Computed values

When Sc8C3O (R-3m) is calculated with DFT (PBEsol), the DOS within ~0.4 eV of E_F is 0.710 states/eV per atom.

When substitutional zinc on the aluminum site in Fe5Al2Si (Fmmm) (site fraction 1/8) is calculated with DFT (PBEsol), the energy of substitution is 1.23 eV.

We ran r2SCAN meta-GGA on the (11-20) surface of KBaSb (P63/mmc) (6.0 Å film) and found that its theoretical band gap E_g is 0.40 eV.

We ran vdW-DF-cx on chalcopyrite CdSiAs2 (I-42d) and found that its effective mass of electrons is 0.05 m_e.